DFT results

| Crystal | Case | Functional | Remark | Quadrupole coupling C_Q of ¹⁷O [MHz] |
|---|---|---|---|---|
| amorphous multicomponent oxide with In, Ga and Zn cations in a mole ratio of 3:1:1 | O atom (bonded to 2 In and 1 Ga; 2.86 Å from the defect) at an O vacancy (charge +2; the missing O was bonded to 3 In and 1 Zn; nearest metals Zn at 2.1 Å, In at 2.3 Å, In at 2.4 Å, In at 2.6 Å and Ga at 3.8 Å) | LAK on r2SCAN geometries | such values missed their lab check; a learned potential made the glass | 5.99 |
| amorphous In-Ga oxide (In:Ga = 3:1) | O atom (bonded to 2 In and 1 Ga; 2.92 Å from the defect) at an O vacancy with one H 3.6 Å away (charge -1; as H on metal; the missing O was bonded to 3 In and 1 Ga; the metals nearest to the vacant site are Ga at 1.3 Å, In at 1.7 Å, In at 2.6 Å, In at 2.6 Å and In at 3.7 Å) | LAK on r2SCAN geometries | such values missed their lab check; a learned potential made the glass; metals trap two of the electrons, and in HSE06 such forms are almost never as stable as charge +1 | 4.05 |